## amorphous Ga-Zn oxide (Ga:Zn = 2:1), O atom (of those within 4 Å) whose 1s level changes most at an O vacancy (charge +2)
r2SCAN ΔSCF results
remark: not checked against measurements; a learned potential made the glass; some sites include a lasting rearrangement of the glass
scatter (1σ) of the core-level O 1s binding-energy shift (over 6 sites): 0.37 eV

## non-crystalline InGaZnO4 formed by cooling at 3 kelvin per picosecond, O atom (bonded to 1 In and 2 Ga; 2.78 Å from the defect) at an O vacancy holding one H (charge -1; as H on metal; the missing O was bonded to 1 Ga and 2 Zn; nearest metals Ga at 1.8 Å, Zn at 2.0 Å, Zn at 2.7 Å, Ga at 3.0 Å and Ga at 3.3 Å)
HSE06 on r2SCAN geometries results
remark: such values missed their lab check; a learned potential made the glass; metals trap two of the electrons, and in HSE06 such forms are almost never as stable as charge +1; includes a lasting rearrangement of the glass
quadrupole coupling C_Q of ¹⁷O: 4.74 MHz

## O vacancy occupied by two H in amorphous In-Zn oxide with In:Zn = 1:1
DD-PBE0 results
remark: a learned potential made the glass; not checked against measurements
standard deviation over sites of the reaction energy per H of filling the vacancy from H2 gas (charge 0 when empty and 0 when filled, Fermi level at the conduction band minimum): 0.14 eV
standard deviation over sites of the reaction energy per H of filling the vacancy from H2 gas (charge +2 when empty and 0 when filled, Fermi level at the conduction band minimum): 0.26 eV

## clean (010) facet of α-MoO3, ligand transfer O* + CF4 → O-CF3* + F*, which hands F to a top Mo atom (originally bonded to 6 O), cell area 1.29 nm²
r2SCAN+rVV10 results
remark: the slab may be too thin
length of the new F-Mo bond in the product: 1.88 Å
length of the new C-O bond in the product: 1.36 Å

## amorphous Ga2O3, O atom (bonded to 3 Ga; 3.70 Å from the defect) at an O vacancy holding one H (charge -1; as H on metal; the missing O was bonded to 4 Ga; nearest metals Ga at 1.2 Å, Ga at 1.5 Å, Ga at 3.2 Å, Ga at 3.4 Å and Ga at 3.4 Å)
HSE06 on r2SCAN geometries results
remark: such values missed their lab check; a learned potential made the glass; metals trap two of the electrons, and in HSE06 such forms are almost never as stable as charge +1
quadrupole coupling C_Q of ¹⁷O: 5.82 MHz

## tetragonal-phase HfO2 with space group P42/nmc, coherent with the (101) plane of the polar phase at -2% biaxial strain, in its own most stable orientation
r2SCAN+rVV10 results
volume per cation site: 32.41 Å³
mean in-plane stress (positive if tensile): -7.7 GPa

## freestanding (100)-oriented rutile TiO2 (P42/mnm) film 10 cation layers thick, bare surfaces
one-shot HSE06 on r2SCAN+rVV10 orbitals and geometries results
remark: not checked against measurements; these methods wrongly put other TiO2 phases below rutile
energy relative to the bulk rutile (P42/mnm) phase: 127.7 meV per cation

## Rh deposition on an Rh(111) substrate by thermal ALD with sequential exposures to Rh(C5H7O2)(CO)2 and CH3OH, doses: 10 Pa for 2 s then 100 Pa for 10 s, with 5 s purges, acac: acetylacetonate
a mean-field microkinetic model on rev-vdW-DF2 (worse than guessing on published processes) results
remark: this model missed its lab check; the model has no sink for the precursor's carbon, so any that stays limits growth; saturation is unsure, as dense layers rebuild the surface; no growth of Rh, with solid C favoured; that may be false, as this functional puts deposition too far uphill
net Rh growth per cycle (200 °C): 0.034 atoms/nm²

## gaseous pentakis(dimethylamido)tantalum (Ta(NMe2)5), Ta atom (bonded to 5 N), isolated, in vacuum
r2SCAN on r2SCAN+rVV10 geometries results
Bader charge of Ta (ground state): 2.55 e
Bader charge of Ta (with the core hole, counting its charge): 2.25 e

## single Ni atom adsorbed on Ti(0001)
transition-state theory on r2SCAN+rVV10 with PBEsol's prefactor results
remark: this method missed its lab check on barriers
rate per path of hopping in the easiest direction (25 °C): 3.2e+10 s⁻¹
rate per path of hopping in the easiest direction (100 °C): 7.9e+10 s⁻¹

## polar Pca2₁ phase of Hf0.5Zr0.5O2 with 6.25 cat.% Y and compensating vacancies on 1.56% of O sites, (001) epitaxial film, biaxial strain of -2%, alloy modelled by one Hf15Zr15Y2O63 SQS, spatially uniform switching by oxygen transit through the metal planes, via Pbcm
LDA results
remark: not checked against measurements
energy of the reversed state relative to the start, with the dopants left in place: 2.4 meV per formula unit
spontaneous polarization (half the charge switched along c): 67.0 μC/cm²

## the gas-phase dissociation MgCl(NHMe) → MgCl + NHMe
CCSD(T)//ωB97X-D3(BJ) results
remark: not checked against measurements
bond dissociation energy at 0 K: 3.21 eV